According to MACE-MPA-0 (machine-learned potential), Ni₄PtCo₂Fe (P-4m2, #115) has a C44 of 135.5 GPa, a Poisson's ratio νH in the Hill approximation of 0.291, a polycrystalline longitudinal sound velocity of 5.711 km/s, a shear sound speed (polycrystalline) of 3.103 km/s and a ΘD (elastic) of 453.5 K. At the DFT (LDA) level, GeSiCSn (Cm) shows a mean atomic volume of 18 A^3/atom. According to MACE-MPA-0 (machine-learned potential), AlSc₂N₃ (Cm, #8) has a heat of formation of -1.6 eV/atom. According to DFT (PBE), ZnMg₃O₄ (P-43m, #215) has a lowest zone-center optical phonon frequency (negative if imaginary) of 179.6 cm^-1, a ⟨ε∞⟩ of 3.356, an isotropically averaged refractive index n(λ → ∞) of 1.832 and a birefringence (ne − no) of 0.000. At the DFT (PBE) level, BiAgO₂ (C2/c, #15) shows an average of the 6 shortest interatomic distances from the Ag site of 2.742 Å. According to r²SCAN+rVV10, cubic perovskite CaCsCl₃ (+3% biaxial strain in the (110) plane) has a total energy per atom referenced to zero strain of 8.905 meV per atom and a mean in-plane stress (negative in compression) of 1.468 GPa. According to DFT (PBE), Fe₃PrGe₂ (P6/mmm, #191) has a mean atomic volume of 16 A^3/atom. At the DFT (LDA) level, In₅BN₆ (P31m, #157) shows a crystal density of 7.099 g/cc, a mean nearest-neighbour distance of 1.892 Å, a length of lattice vector a of 5.792 Å, a c-axis lattice parameter of 5.385 Å and an average of the 4 shortest interatomic distances from the B site of 1.614 Å. According to AM05, δ-WN (P-6m2) (-2.25% biaxial strain in the (0001) plane, other dimensions held) has an electronic density of states near the Fermi level (within about 0.2 eV) of 0.468 states/eV per atom, a mean magnitude of the group velocity on the Fermi surface of 7.694 10⁵ m/s, a total energy per atom referenced to zero strain of 31.59 meV per atom and a mean in-plane stress (negative in compression) of -22.57 GPa. According to SevenNet-0+D3(BJ) (machine-learned potential), Zr₃HfO₈ (C2/c, #15) has a heat of formation of -3.5 eV/atom. At the r²SCAN+SOC level, Ag₈YK (C2/m, #12) (remark: doubtful: it includes the strain energy of another functional's geometry) shows a heat of formation of 0.0 eV/atom. According to HSE06@PBE, Zr₂LaNaO₆ (P4/mmm, #123) (at 6 GPa) has a calculated energy gap of 5.1 eV. At the DFT (PBEsol) level, MnCdTe₂ (Pmn2₁, #31) (remark: not the ground state) shows a magnetic moment of 1.3 μB/atom. At the PET-OMAD-S (machine-learned potential) level, Mo₃Zr₃Si₂ (R32, #155) (+2% biaxial strain in the (0001) plane, other dimensions held) shows a total energy per atom referenced to zero strain of 15.05 meV per atom and a mean in-plane stress (negative in compression) of 6.980 GPa. According to DFT (PBE), In₂ZnSiO₆ (R-3, #148) (+3% biaxial strain in the (0001) plane, other dimensions held) has a total energy per atom referenced to zero strain of 23.05 meV per atom and a mean in-plane stress (negative in compression) of 11.01 GPa. According to PBE+D3(BJ), AlB₅As₆ (Amm2, #38) (at 2 GPa) has a length of lattice vector a of 6.621 Å, a length of lattice vector b of 3.442 Å, a c-axis lattice parameter of 18.30 Å, a crystal density of 4.226 g/cc, a mean nearest-neighbour distance of 1.975 Å and a shortest bond length from As to its first coordination sphere of 1.880 Å. According to hybrid DFT (HSE06), double perovskite TaBa₂ScO₆ (Fm-3m, #225) (P4/mmm order with 100% unlike pairs) (remark: doubtful: it includes the strain energy of another functional's geometry) has a ΔE vs. Pmm2 order of -63.70 meV per atom. At the GW (G0W0@PBE) level, Ga₃InTe₄ (P3m1, #156) shows a calculated Eg (direct) of 0.943 eV. According to PET-MAD-S 1.6 (machine-learned potential), Sn₃SeTe₂ (P-3m1, #164) has a mean atomic volume of 31 A^3/atom. According to DFT (LDA), PbCdSe₂ (P4mm, #99) (at 4 GPa) has an electronic density of states near the Fermi level (within about 0.2 eV) of 0.209 states/eV per atom and a mean magnitude of the group velocity on the Fermi surface of 4.357 10⁵ m/s. According to DFT (PBEsol), TiFe₂O₄ (Fd-3m, #227) has a largest atomic spin magnetic moment of 3.551 Bohr magnetons. Measurements on TiFe2O4 (phase not stated) find an ordered moment of 4.2 μB (for Fe, 4.2 K). According to DFT (r2SCAN), NiSrK₂N₆O₁₂ (Fm-3, #202) (at 3 GPa) has a length of lattice vector a of 10.21 Å, a crystal density of 3.123 g/cc, a mean nearest-neighbour distance of 1.508 Å, a shortest bond length from K to its first coordination sphere of 2.953 Å, a maximum first-shell bond length around potassium of 2.953 Å and a volumetric change of -6.096 %. When NiSrK2N6O12 (Fm-3) at ambient pressure is measured, a = 10.49 Å. According to DFT (PBE), NbTa₂Rb₃O₉ (P-3m1, #164) (on the lattice of K3Ta2NbO9) has a mean nearest-neighbour distance of 2.180 Å and an average of the 12 shortest interatomic distances from the Rb site of 2.848 Å. At the DFT (PBE) level, Al₂Ga₃ScN₆ (Cm, #8) (+1.5% uniaxial strain along [100]) shows a mean atomic volume of 12 A^3/atom.